{"formula": "LiSm", "sg": "Pm-3m", "xc": "r2SCAN", "mass density [g/cc]": 4.77, "total density of states (TDOS) at E_F [per eV per atom]": 1.03}